Crystal & Space group & Method & Result \\
\hline
MnFe$_2$Si & Fm-3m, no. 225 & r2SCAN, from the optical spectrum & plasma frequency of the conduction electrons 3.12 eV \\
WGeAs & C2/m, no. 12 & PBEsol & compression modulus 167 GPa \\
Zn$_2$HgS$_3$ & Cc, no. 9 & HSE06 & calculated E$_g$ (direct) 2.16 eV; calculated E$_{gap}$ with SO coupling 2.14 eV \\
InZr4N3 & P63/mmc & r²SCAN & clean-limit London penetration depth (r2SCAN, with any spin-orbit correction) 93 nm; ξ$_{clean}$ (r²SCAN, incl. spin-orbit coupling correction, if any) 1990 nm; electron–phonon coupling constant times mean square phonon energy (r2SCAN, including any spin–orbit correction) 512 meV²; logarithmic average phonon frequency ω$_{log}$ in r2SCAN, including any spin-orbit correction 27.6 meV \\